DFT results

At the r2SCAN+rVV10 level, the Y-for-Hf substitution at a (011)-plane 90° domain wall with head-to-tail polarization in the Pca2_1 phase of HfO2 (a twin that exchanges b and c, by the operation (a,c,b), charge -1, defect at (0.5, 0.5, 0) of the non-polar parent's cell, one defect per 74 Å² of wall) (remark: not checked against measurements; the periodic cell distorts the wall's potential step; the wall slides freely from some places; uncorrected for its images' field, which can attract the wall) shows a domain-wall binding energy of the defect (positive = bound) of 0.106 eV. According to r2SCAN+rVV10, an isolated slab with 8 metal-atom layers built from bulk ferroelectric Pca21 ZrO2 in the (011) orientation (polar axis c, with 3 × (O added as a peroxide) on each face per 38 Å² cell) (remark: not checked against measurements) has a mean Bader charge of the cations in cation layer 7 from the face the polarization points toward of 2.68 e and a mean Bader charge of the cations in cation layer 8 from the face the polarization points toward of 2.61 e. According to RPBE//r2SCAN+rVV10, the removal of one surface atom as AlF3(g) on rearranged form of amorphous Al2O3 with OH, after adsorbing 5.4 HF per nm² (1.11 nm² cell) (remark: not checked against measurements; a rebuilt layer, which a real surface needn't reach; an upper bound; one patch of a glass that a learned potential made) has an E_rem, lowest value among the sites found, any ligands sourced from the surface of 2.40 eV. According to CCSD(T) with measured sublimation enthalpies, the reaction 2 Zn(C2H5)2(g) + MoO2F2(g) → Mo(s) + 2 Zn(C2H5)F(g) + C2H4(g) + 2 CO(g) + 3 H2(g) has a change in enthalpy on reaction, ΔH, at 298 K of 1.96 eV. At the B3LYP-D4/C-PCM level, the sixth transition state in the aqueous cleavage of the Si-O bond of Si(NH2)3-OSiH3 (a cluster model of silicon oxynitride) by water (helped by H3PO4) (3 further explicit waters, etchant at 1 mol/L, associative path; at this point: Si-O breaks and H transfer) shows a d(Si–O) for the bond to the leaving group of 2.467 Å and an abs(ν_imag) of 108 cm^-1. According to scalar-relativistic Hartree-Fock, the Cd–Cd pair (neutral atoms, isolated) (lowest electronic state found, relative to the separate atoms) (remark: not checked against measurements) has a pair interaction energy at an interatomic distance of 0.35 Å of 8859.6 eV, a pair interaction energy at an interatomic distance of 0.4 Å of 6115.5 eV, a pair interaction energy at an interatomic distance of 0.45 Å of 4423.4 eV, a pair interaction energy at an interatomic distance of 0.5 Å of 3295.6 eV, a pair interaction energy at an interatomic distance of 0.6 Å of 1886.0 eV and a pair interaction energy at an interatomic distance of 0.7 Å of 1083.0 eV. At the HSE06 on r2SCAN geometries level, an O atom (bonded to 1 Ga and 2 Zn; to 1 In, 1 Ga and 1 Zn without the defect; 3.57 Å from the defect) at interstitial H (charge +1; as a hydroxyl; nearest metals In at 2.5 Å, Zn at 2.5 Å, Zn at 2.5 Å, Zn at 2.7 Å and In at 2.8 Å) in amorphous oxide with a metal composition of In:Ga:Zn = 1:1:4 (remark: such values missed their lab check; a learned potential made the glass; includes a lasting rearrangement of the glass) shows a ¹⁷O QCC (C_Q) of 4.10 MHz. At the r2SCAN+rVV10 level, the reaction GeH2* → GeH* + H* (decomposition of an adsorbed fragment; the group's H moves to a surface Ge atom that is bonded to its site) bridging neighbouring atoms of two dimers in one row (Ge and Ge) on otherwise clean Si(001)-2×1, with its top layer of Ge (2.36 nm² cell) (remark: the reference surface relaxed to a lower form) shows a transition-state interatomic distance of the H–Ge bond made in the reaction of 1.76 Å, a transition-state interatomic distance of the Ge–H bond broken in the reaction of 1.92 Å and a minimum possible magnitude of the imaginary frequency at the saddle point of 668 cm^-1. According to HSE06 on r2SCAN geometries, the CTB on (111) in boron nitride (F-43m) (a rotation twin, under 2% tensile biaxial strain in the plane) (remark: not checked against measurements) has a planar fault energy of 122 mJ/m². According to rev-vdW-DF2//r2SCAN+rVV10, the etch step ClF3(g) → ClF2 (near the surface, with no covalent bond to it) + F (on 1 C), where the ClF2 is held as an anion (ClF3 breaking its Cl-F bond) on free sheet of graphene (1.30 nm² cell) (remark: not checked against measurements) has an activation energy from the initial state of 0.24 eV, a transition-state energy relative to the separated reactants of -0.29 eV and a reverse reaction barrier of 0.42 eV. At the RPBE//r2SCAN+rVV10 level, the reaction MoO2(acac)2 → MoO(acac)2* + O* (MoO2(acac)2 = bis(acetylacetonato)dioxomolybdenum) on W (110), bare (1.48 nm² cell) (remark: r2SCAN+rVV10 missed its lab check on barriers; a higher saddle may lie on the way; other bonds change too; the adsorbed molecule has a nearly broken bond; the saddle may be that of another motion) shows a surface reaction barrier starting from the adsorbed state of 0.03 eV. At the DD-PBE0 level, F on O's site in amorphous InGaZnO4 (cooled at 270 K/ps) (at an O site originally bonded to Ga at 1.89 Å, Zn at 2.04 Å, Zn at 2.04 Å, Zn at 2.10 Å) (remark: a learned potential made the glass; not checked against measurements; one site in one model; may include the glass's own relaxation; includes a lasting rearrangement of the glass) shows a trap depth Ec − Et (+/-) of -0.26 eV. According to ωB97X-D3(BJ), gaseous PdO(OH)⁻ (triplet, anion of: hydroxooxopalladium) has a net Hirshfeld charge on the Pd atom of 0.17 e, a Hirshfeld charge q of the O atom bonded only to the central Pd of -0.59 e, a Hirshfeld charge on the hydroxyl group of -0.58 e, a Pd Hirshfeld spin population of 0.97, a Hirshfeld spin population on the terminal O atom bonded to the central Pd of 0.93 and a Hirshfeld ρs(OH ligand) of 0.10. At the r2SCAN+rVV10 on r2SCAN geometries level, cleavage on the (110) plane of MoSi2 (I4/mmm) (C11b structure, cut between atomic planes 2.26 Å apart, with Mo and Si outermost on both sides) (remark: not checked against measurements) shows a relaxed W_sep (1×1 cell, total for the two surfaces) of 5.16 J/m^2, an unrelaxed cleavage energy (total for both faces) of 5.31 J/m^2 and a rigid-block cohesive strength estimated at the separation of maximum traction in r2SCAN of 37.0 GPa. According to RPBE, Co at the Cu(111)/Ta-terminated rock-salt TaN(111) coincidence interface (one solute atom per 0.72 nm², matched at 13:9 surface cells, rotated by 13.9°, TaN strained by -2.3% and -2.3%) (remark: the same calculation in r2SCAN missed its lab check; an idealized interface, with no sites tried inside the TaN; the partner has distorted; the conductor would break within itself first) has a free-surface minus interface segregation energy per solute atom (Rice-Wang, negative = embrittling), with the solute on the Cu fracture surface of 0.39 eV. According to HSE06 on r2SCAN+rVV10 geometries, a free-standing (001) slab of monoclinic (P21/c) Hf0.5Zr0.5O2 with 2 cation layers (Hf and Zr in alternate planes, with 2 H2O taken up on each face per 27 Å² cell) (remark: the same calculation in r2SCAN+rVV10 missed its lab check) has a surface energy (mean of both faces, relative to the crystal and free H2O at 0 K) of 0.05 J/m^2 and a total-energy change on adsorption per H2O added to the pristine slab (negative if stabilizing) of -1.431 eV. According to PBEsol (partly with r2SCAN force constants) + T-matrix and Boltzmann transport, a Re_Al center in wurtzite aluminum nitride (charge +2, 2 unpaired electrons, no free-carrier scattering, 1e20 defects/cm³, averaged over directions) (remark: the same calculation in r2SCAN missed its lab check on dopants that give free carriers; the defect's scattering is probably a little low; leaves out scattering by the defect's spin or reorientation) has a κph at 300 K for a 20 nm phonon-boundary scattering length of 26.0 W m-1 K-1, a κph at 300 K for a 100 nm phonon-boundary scattering length of 49.1 W m-1 K-1 and a κph at 300 K for a 1000 nm phonon-boundary scattering length of 68.0 W m-1 K-1. At the RPBE//rev-vdW-DF2 level, the reaction Al(dmap)* → Al* + dmap* on Al-terminated θ-CuAl2(001) (dmap: 1-dimethylamino-2-propoxide) (remark: DFT didn't follow the whole path) shows an activation energy from the adsorbed reactant of 1.12 eV. According to ωB97M-V/SMD//B3LYP-D4 with no outer waters, the displacement of 3 H2O from aqueous [Fe(H2O)6]³⁺ by one C4H5NO4²⁻ ion to form [Fe(C4H5NO4)(H2O)3]⁺ (ligand, in any protonation state: L-aspartate) (remark: this method missed its lab check; the method's mean absolute error on like measurements is 8.1 log units) has a log stability constant (log₁₀ K) at 25 °C of 34.9 and a standard free energy of reaction (ΔG°_r, 25 °C) of -199.4 kJ mol⁻¹. According to PBEsol ΔSCF on r2SCAN+rVV10 geometries, a Hf atom (in Cl3Hf; bonded to 3 Cl, and to Cu of the surface) of the adsorbed product of the step HfCl4 → HfCl3* + Cl* on bare (111)-oriented copper surface (coverage 1.14 per nm²) (remark: not checked against measurements; the product may have lower forms; less sure for a transition metal in a compound) has a shift in Hf 4f7/2 core ionisation energy (binding energy plus adsorbate-free surface work function) relative to hafnium attached to 4 Cl in HfCl4 gas of -3.09 eV. At the PBEsol on HSE06 geometries level, interstitial C next to interstitial O in 4H-SiC (P63mc) (4H polytype, charge +1, spin 1/2, about Cs symmetry, nucleus: Si with 4 C at 1.85 to 1.89 Å, 2.46 Å from the atom with the most spin, mean of 2 alike) (remark: the isotropic part lacks core polarization) shows an isotropic HFCC of ²⁹Si of -31.0 MHz and an A_dip(²⁹Si) (A∥ = A_iso + 2A_dip) of -3.75 MHz. At the r2SCAN-D4//PBE0-D3(BJ) level, the gas-phase reaction TiCl4(OH2) → TiCl4 + H2O (remark: not checked against measurements) shows an enthalpy of bond dissociation at 298 K of 32.4 kJ mol⁻¹. According to transition-state theory on RPBE//r2SCAN+rVV10, the etch step (*Si)3Si• + CF4(g) → (*Si)3SiF + CF3(g) (the dangling bond taking F from CF4) on H-terminated Si(111) (one H per surface Si atom) (1.15 nm² cell) (remark: r2SCAN+rVV10 missed its lab check on barriers; semilocal DFT tends to lower or remove radicals' barriers) has a log10 of the rate of passage through the TS in s⁻¹ per free site from the gas-phase reactant at 1 Torr and 25 °C of -16.8, a log10 of the rate of passage through the TS in s⁻¹ per free site from the gas-phase reactant at 1 Torr and 250 °C of -8.1 and a log10 of the rate of passage through the TS in s⁻¹ per free site from the gas-phase reactant at 1 Torr and 600 °C of -3.2. At the r2SCAN ΔSCF level, an O_N center in sinoite (disilicon dinitride oxide) (charge +1, atom: O with 3 Si at 1.77 to 1.80 Å, part of the defect) (remark: such values missed their lab check) shows an O 1s BE shift vs. pristine crystal of 2.98 eV, an initial-state O 1s binding-energy shift with respect to the pristine crystal of 3.18 eV and a ΔEB(O 1s) due to final-state effects (vs. the pristine host) of -0.20 eV. At the RPBE on r2SCAN geometries level, Mn on W's site in WC (P-6m2) (rich limits set by the pure elements or spontaneous vacancies, ignoring other compounds) (remark: not checked against measurements) shows a defect formation energy of dissolved Mn, W-rich chemical potentials, bulk Mn reference of 1.10 eV and a defect formation energy of dissolved Mn, C-rich chemical potentials, bulk Mn reference of 0.70 eV. At the rev-vdW-DF2 level, the rhodium silicide (201) surface (Pnma) (outer planes as cut: Si/Rh/RhSi/RhSi at depths of 0.0/0.3/0.6/1.6 Å, axes: 5.6 × 3.1 × 6.4 Å) (remark: not checked against measurements) shows a work function of 4.88 eV. At the r2SCAN+rVV10 on rescaled r2SCAN geometries level, a N_i center in titanium (P63/mmc) (under 1 bar of N2, if no compound forms) (remark: the same calculation in r2SCAN missed its lab check on heats of solution; beyond the dilute limit, so only a formal value) shows a common logarithm of the equilibrium N-to-host atom ratio in solid solution at 100 °C of 54.5, a common logarithm of the equilibrium N-to-host atom ratio in solid solution at 400 °C of 28.2 and a common logarithm of the equilibrium N-to-host atom ratio in solid solution at 800 °C of 16.1. At the DD-r2SCAN level, a C_O center in baddeleyite-type hafnium dioxide (on the O site with 4 Hf neighbours at a mean 2.20 Å, net spin 0 μB at charge 0 and 1 μB at charge -1) (remark: one charge is never the lowest (negative U); a lower electronic state was found; one vibration describes it poorly; from an extrapolated curve; such values missed their lab check) shows a S (q = -1, from the q = 0 geometry) of 110. At the rev-vdW-DF2 level, OBO on the (10-15) surface of ruthenium shows a d_min(O–Ru), adsorbate O to surface Ru of 2.06 Å, a d_min(B–Ru), adsorbate B to surface Ru of 2.42 Å and a maximum O-B bond length within the adsorbate of 1.39 Å. At the r2SCAN-D4/SMD//B3LYP-D4 level, F⁻-induced Ge-Si bond rupture with NH4⁺ present in the GeH2(SiH3)-SiH3 cluster model of SiGe in aqueous media (3 further explicit waters, etchant at 1 mol/L, its parts already together, direct path with no adduct) (remark: this method missed its lab check; ωB97M-V's barriers for Ge and SiGe are far above those from measured etch rates) shows a largest free energy barrier at 25 °C measured from the reactants or any preceding minimum of 176.2 kJ mol⁻¹ and a log10 of the Eyring rate constant per bond (s⁻¹) at 25 °C and 1 M preassociated etchant of -18.1. At the optB88-vdW//rev-vdW-DF2 level, the reaction IrCp(CO)2* → Ir(cyclo[CCHCHCHCH])(CO)2* + H* on Si-terminated IrSi(011) (axes b < a < c) (remark: this method puts whole depositions too far uphill) shows a ΔE_rxn (species adsorbed separately) of -0.40 eV. At the a collision-limit estimate on ωB97M-V//PBE0-D3(BJ) level, the gas-phase reaction SnMe(NMe2)3 → SnMe(NMe2)2 + NMe2 (remark: not checked against measurements) shows a log10 of an upper bound on the high-pressure rate constant in s⁻¹ at 200 °C of -7.2, a log10 of an upper bound on the high-pressure rate constant in s⁻¹ at 300 °C of -2.4 and a log10 of an upper bound on the high-pressure rate constant in s⁻¹ at 400 °C of 1.0.